DFT results

PBE+U predicts that Cr$_{3}$Ag$_{2}$Se$_{6}$O$_{18}$ (space group P$\bar{1}$) has a largest local spin magnetic moment μ$_{spin}$ of 2.940 μB.